DFT results

Q: What does PBE give for FeCo₃ (space group No. 221)?
A: The cell volume per atom is 11 Å^3/atom.

Task: estimate the LDA result for CdZnS₂ (space group No. 156) (+3% biaxial strain in the (11-20) plane).
Answer: effective mass of electrons 0.13 mₑ

Task: estimate the PBE result for BaCdF₄ (space group No. 123).
Answer: density 5.354 g/cm3, average nearest-neighbour interatomic distance 2.483 Å, lattice constant a 4.112 Å, c lattice constant 5.974 Å and average nearest-neighbor distance at the 8-coordinate Cd site 2.453 Å

Q: What does PBE give for cubic ZrOS?
A: The B0 is 131 GPa.